When a neutral Vac_{C} center (site 1 of 6) in VSiC2 (P3m1, #156) (48-atom simulation cell, with respect to the elemental phases) is calculated with r²SCAN+D3(BJ) (remark: doubtful: it includes the strain energy of another functional's geometry), the ΔE_f is 1.5 eV.

We ran HSE06 on an IrNiSn4(1 0 1) slab (P4/mmm, #123) (t_film = 14.5 Å) and found that its density of states within about 0.2 eV of the Fermi energy is 0.256 states/eV per atom.

We ran PBEsol on a NiAuSn6(1 1 0) slab (C2/m, #12) (t_film = 9.9 Å) and found that its density of states within about 0.2 eV of the Fermi energy is 0.516 states/eV per atom.

When a CeCoSb2(1 0 1) slab (P4/nmm, #129) (t_film = 11.8 Å) is calculated with PBEsol, the total magnetic moment per atom is 0.2 Bohr magnetons per atom.

When the (11-20) surface of BaLa2Co (P-3m1) (6.1 Å film) is calculated with MACE-MPA-0 (machine-learned potential), the surface formation energy is 0.5 J/m².

When a neutral Zn vacancy in a sheet of PbZnTe2 (36-atom cell) is calculated with HSE06 (remark: doubtful), the net magnetic moment of the simulation cell (spin only) is 2 Bohr magnetons.

We ran SOGGA on CoNi2Pt2 (C2, #5) and found that its total magnetic moment per atom is 0.8 Bohr magnetons per atom.

When a neutral V_{Be} center (site 1 of 2) in Be2H3BO5 (P1, #1) (33-atom supercell) is calculated with PBE0-1/3, the calculated largest E_g near the Fermi energy is 5.072 eV, the calculated energy gap between occupied and unoccupied states is 1.461 eV, the net magnetic moment of the simulation cell (spin only) is 2 Bohr magnetons and the maximum site-projected spin moment is 0.476 Bohr magnetons.

When RhPt2Cu8 (C2/m) is calculated with MACE-MPA-0 (machine-learned potential), the lowest q = 0 optical phonon frequency ν_opt (minus sign if imaginary) is 85.21 cm-1.

When the (11-20) surface of BaSrPtSi (R3m) (10.7 Å film) is calculated with HSE06, the electron work function is 2.6 eV.

When a γ-tellurium dioxide(1 0 0) slab (P212121, #19) (t_film = 10.7 Å) is calculated with HSE06, the CBM depth below vacuum is 3.5 eV.

When a TiNbWAl(1 1 0) slab (P4mm, #99) (t_film = 11.5 Å) is calculated with rev-vdW-DF2, the density of states within about 0.2 eV of the Fermi energy is 0.768 states/eV per atom.

We ran HSE06 on a Ba_{Nb} center in Nb (niobium) (dopant: Ba, 6.25%) and found that its density of states within about 0.4 eV of the Fermi energy is 1.049 states/eV per atom.

We ran PBEsol on the (11-20) surface of RbAmO2F2 (R-3m) (6.3 Å film) and found that its surface formation energy is 0.4 J/m².

When a neutral Sb_{In} center (site 1 of 3) in ordered InAs0.4Sb0.6 (C2/m, #12) (30-atom supercell) is calculated with HSE06, the density of states within about 0.4 eV of the Fermi energy is 0.420 states/eV per atom.

We ran vdW-DF2 on a B4PAsSb2(11-20) slab (R3m, #160) (t_film = 8.7 Å) and found that its CBM depth below vacuum is 4.8 eV.